* U3Rh4P4 in Immm: r²SCAN maximum local magnetic moment 2.00 μB, magnetization 0.00 T, abs(P(EF)) 0.00 %, lowest energy among non-FM spin configurations, referenced to FM -9 meV per magnetic atom